First-principles data

orthorhombic Ti3O5 (No. 36) by r2SCAN+U → largest atomic moment 0.64 μB, magnetisation 0.00 T, lead of parallel spins over the best other order -9.5 meV per magnetic atom
rhombohedral Co7H (No. 166) by r2SCAN meta-GGA → largest atomic moment 1.98 μB, magnetisation 0.00 T, size of the spin polarisation at Fermi level 0.00 %, lead of parallel spins over the best other order -13 meV per magnetic atom